r2SCAN+rVV10 run on SiMe3(NMe2) adsorbed on bare monoclinic ZrO2(-111), coverage 0.75 per nm², intact finished: shortest bond length between an N atom of the adsorbate and an Zr atom of the surface = 2.56 Å, largest change in silicon-nitrogen bond length on adsorption = 0.075 Å, largest change in carbon-nitrogen bond length on adsorption = 0.037 Å, largest change in silicon-carbon bond length on adsorption = -0.010 Å